DFT results

Formula  Symmetry  Method  Remark  Heat of formation [eV per atom]  experiment
InAl4SbAs4  #44  optB88-vdW  -  -0.46  -
MgHgSe2  Pmn21  GGA-PBEsol  -  -0.66  -
PdAuCuSn2  #156  PET-MAD-S 1.6 (machine-learned potential)  -  -0.16  -
Si7C5  #157  GGA-PBEsol  -  -0.03  -
MgCu4Zn2Ga  #123  HSE  -  -0.13  -
Ru4Cu3NiP4  #215  DFT-LDA  doubtful: it includes the strain energy of another functional's geometry  -0.36  -
TiMoSi4  #12  HSE  -  -0.47  -
In7P6As  #160  GGA-PBEsol  -  -0.20  -
Cs2Rb2OIBr  #107  r2SCAN+D3(BJ)-ATM  -  -1.70  -
Cs2KIrO6  Fm-3m  MACE-MPA-0+D3(BJ) (machine-learned potential)  -  -1.24  -
ScPdCuSn  #216  r2SCAN+SOC  -  -0.64  -
NbRuNiCu  Pmmm  MACE-MPA-0 (machine-learned potential)  -  -0.15  -
Ag4Hg2Si2Te5Se3  #1  GGA-PBEsol  -  -0.12  -
Sn3MgO4  #38  HSE  doubtful: it includes the strain energy of another functional's geometry  -1.49  -
Al5N2As2Sb  R3m  optB86b-vdW  doubtful: it includes the strain energy of another functional's geometry  -0.37  -
ZnHgSSe  Cc  r2SCAN+D3(BJ)  -  -0.58  -
In3AlN3As  #6  GGA-PBEsol  -  -0.10  -
Na2MgCl4  #65  GGA-PBEsol  -  -1.89  -
ZnCd3SeS2Te  #8  SOGGA  doubtful: it includes the strain energy of another functional's geometry  -0.47  -
RhCuGa2  I-4m2  SCAN+rVV10  -  -0.43  -
Ru3Al2Si  #123  SevenNet-0 (machine-learned potential)  -  -0.72  -
Pb2ZrNbO6  #160  r2SCAN+rVV10  -  -2.46  -
AuBPAs  #25  r²SCAN  -  -0.07  -
TiMo3N4  P-6m2  HSE  doubtful: it includes the strain energy of another functional's geometry  -0.70  -
Na2ClI  I-42d  PET-OMat-S (machine-learned potential)  -  -1.60  -
TaB3  C2/m  BEEF-vdW  -  -0.43  -
Li3SH  #221  GGA-PBEsol  -  -0.96  -
TiNI  P4/nmm  SevenNet-0 (machine-learned potential)  doubtful: it includes the strain energy of another functional's geometry  -1.13  -
Ti4PtZn  #123  r²SCAN  -  -0.48  -
Sr2BN2Cl  #166  GGA-PBEsol  -  -1.55  -
CdZn2STe2  #119  vdW-DF-C09  -  -0.43  -
Y2O3 (yttrium sesquioxide)  #167  MACE-MPA-0 (machine-learned potential)  -  -3.66  Y2O3 (C): formation enthalpy = -1905.3 kJ/mol (298 K)